Calculated properties

* monoclinic Sb2SSeTe in P21/m, no. 11, (010)-plane biaxial strain: +3%: HSE06+D3(BJ) calculated band gap 0.4 eV
* cubic RhKCs2Cl6 in Fm-3m, no. 225: HSE06 calculated band gap 3.3 eV